the gas-phase protolysis Ta(N(CH3)2)5 + N2H4 → Ta(N(CH3)2)4(NH2NH) + HN(CH3)2 | ωB97X-D3(BJ) | Ta-N distance (new bond in the first product) 2.08 Å | Ta-N Mayer bond order (new bond in the first product) 1.37 | Hirshfeld charge on the Ta in the first product 0.69 e | H-N distance (new bond in the second product) 1.01 Å | H-N Mayer bond order (new bond in the second product) 0.98
transition state of the gas-phase ligand exchange Ta((CH3)3CN)(N(CH3)2)3 + Al(CH3)3 → Ta((CH3)3CN)(N(CH3)2)2(CH3) + Al(N(CH3)2)(CH3)2, on the singlet surface | ωB97X-D3(BJ) | Ta-N distance (breaking bond) 2.06 Å | Ta-N Mayer bond order (breaking bond) 0.93 | Al-C distance (breaking bond) 2.38 Å | Al-C Mayer bond order (breaking bond) 0.41 | Ta-C distance (forming bond) 2.33 Å | Ta-C Mayer bond order (forming bond) 0.66
gas-phase silyl-transfer reaction Ta((CH3)3CN)(N(CH3)2)3 + SiHCl3 ⟶ Ta((CH3)3CN)(N(CH3)2)2(SiCl3) + HN(CH3)2 | ωB97X-D3(BJ) | Ta-N distance (reacting bond in the first reactant) 2.00 Å | Ta-N Mayer bond order (reacting bond in the first reactant) 1.06 | Hirshfeld charge on the Ta in the first reactant 0.67 e | H-Si distance (reacting bond in the second reactant) 1.47 Å | H-Si Mayer bond order (reacting bond in the second reactant) 0.94